First-principles data

v2-sregTM gives In$_{2}$PtY$_{6}$ (space group P-62m) an average DOS within approximately ±0.4 eV of the Fermi level of 1.349 states/eV per atom.